Computed values

At the rev-vdW-DF2//r2SCAN+rVV10 level, the reaction Hf* + 4 F* + CH3OH(g) → Hf vacancy + HfF3(OCH3)(g) + HF(g) at a top Hf atom (originally bonded to 6 F; already out on the surface, 6.3 Å from its lattice site) on HfO$_{2}$($\bar{1}$11) (monoclinic, fluorinated surface, 18.3 F/nm²) (1.31 nm² supercell with the surface rebuilt) (remark: r2SCAN+rVV10 missed its lab check on which materials etch; the surface has many rebuilt forms, and lower ones may exist; the surface is metastable, as it has a lower form) shows an overall reaction energy per removed atom of 2.35 eV.

According to r2SCAN on r2SCAN+rVV10 geometries, a surface Rh atom (bonded to 9 Rh, and to Mo of the adsorbate; 0.1 Å above the adsorbate-free surface's top heavy atom) beside reacted MoOCl4 (split into Cl2MoO (on Rh) and 2 × Cl (on Rh)) on bare (111)-oriented rhodium surface (coverage 1.01 × 10¹⁴ cm⁻²) (remark: other products may be lower) has a net Bader charge of the rhodium atom in the ground state of -0.19 e and a q$_{Bader}$(Rh) with the core hole (hole charge included) of -0.29 e.

At the r2SCAN+rVV10 level, the reaction In(CH3)2* → InCH3* + CH3(g) (desorption of a radical) at a surface P atom on otherwise adsorbate-free GaP(110) surface (surface cell area 1.25 nm²) (remark: not checked against measurements) shows a desorption energy of 2.11 eV.

According to HSE, an Ag$_\text{Si}$ center in low quartz (silicon(IV) oxide) (remark: less sure for a partly filled d or f shell; the carriers may be the host's own; a charge may not be stable; the host's gap may be too narrow) has a (3+/2+) CTL above the VBM of 0.46 eV and a (3+/2+) CTL below the CBM of 7.37 eV.

According to RPBE, a lone Nb ad-atom on Ta(100) (remark: the same calculation in r2SCAN+rVV10 missed its lab check on metal adatoms) has an adsorption energy relative to the free atom (negative = bound) of -5.846 eV.

At the HSE06 on r2SCAN geometries level, an O atom (bonded to 1 In and 3 Zn; 2.88 Å from the defect) at an O vacancy holding two H (charge 0; as two H on metals; the missing O was bonded to 3 In; nearest metals In at 1.9 Å, In at 2.3 Å, In at 2.4 Å, Zn at 3.2 Å and Zn at 3.3 Å) in amorphous ternary oxide containing indium and zinc in a mole ratio of 1 to 1 (remark: such values missed their lab check; a learned potential made the glass; includes a lasting rearrangement of the glass) shows an electric quadrupole coupling constant C_Q of the O-17 nucleus of 1.36 MHz.

According to HSE, the F$_\text{O}$-S$_\text{O}$ associate in monoclinic hafnium(IV) oxide (space group #14) (charge 0, spin 1/2, on the O site with 3 Hf at a mean 2.08 Å and the O site with 3 Hf at a mean 2.08 Å, about C1 symmetry, nucleus: F with 3 Hf at 2.14 to 2.30 Å, part of the defect, 2.3 Å from the atom with the most spin) (remark: this charge is never the stable one; in a test radical the isotropic part was over 25% off the all-electron value) has a Fermi contact hyperfine constant for ¹⁹F of 67.0 MHz and an axial component b of the fluorine-19 hyperfine interaction (A∥ = a$_{iso}$ + 2b) of 15.9 MHz.

According to HSE06 on r2SCAN geometries, a Ga atom (bonded to 4 O; 3.36 Å from the defect) at an O vacancy (charge +2; the missing O was bonded to 3 Ga; nearest metals Ga at 2.7 Å, Ga at 2.7 Å, Ga at 3.3 Å, Zn at 3.3 Å and Ga at 3.3 Å) in amorphous ternary oxide containing gallium and zinc in a mole ratio of 2 to 1 (remark: such values missed their lab check; a learned potential made the glass) has a ⁷¹Ga C_Q of -29.2 MHz.

According to r2SCAN on r2SCAN+rVV10 geometries, a free-standing fluorite (Fm-3m) CeO$_{2}$(111) slab with 6 cation layers (1×2 cell, bare faces, 2 yttrium in place of cerium and 1 oxygen vacancy per 102 Å² cell, dopants in the middle layers) (remark: not checked against measurements) has a solution energy (taking up bixbyite Y2O3 and giving off fluorite CeO2) of 0.335 eV per Y and a magnitude of the change in the vacuum-level step ΔE$_{vac}$ due to doping of 0.12 eV.

At the HSE level, Hf on Al's site next to Zn on Al's site in alpha-Al2O3 (space group R-3c) (charge +1, spin 1/2, about C1 symmetry, nucleus: Al with 6 O at 1.83 to 1.99 Å, 1.95 Å from the atom with the most spin) (remark: HSE06, which gave the structure, may spread the hole too far) shows a ²⁷Al nuclear quadrupole coupling constant (NQCC) of 3.04 MHz, an EFG asymmetry parameter η of 0.57, a ∫(ρ↑ − ρ↓) dV over the atom's Voronoi cell of -0.004 electrons, a PAW-sphere s spin population of the atom of -0.002 electrons and a net p-electron spin within the atom's projector augmented-wave sphere of -0.002 electrons.

At the r²SCAN level, N on Se's site next to P on Se's site in 2H-WSe2 (space group P63/mmc) (2H polytype, at the measured lattice, charge 0, C1 symmetry, atom: the defect's P, with 3 W as neighbours) shows a highest local vibrational mode (LVM) frequency with only this atom allowed to move of 347 cm⁻¹, a single-atom vibrational frequency along the axis of intermediate stiffness with all other atoms frozen of 332 cm⁻¹ and a lowest vibrational wavenumber from the single-atom partial Hessian (all other atoms frozen) of 329 cm⁻¹.

At the r2SCAN on HSE06 geometries level, Cd on Si's site in 4H-SiC (space group P63mc) (4H polytype, charge -1, spin 1/2, on the hexagonal site of Si, about C1 symmetry, nucleus: C with 4 Si at 1.87 to 1.89 Å, 6.41 Å from the atom with the most spin) shows a ∫(ρ↑ − ρ↓) dV over the atom's Voronoi cell of 0.051 electrons.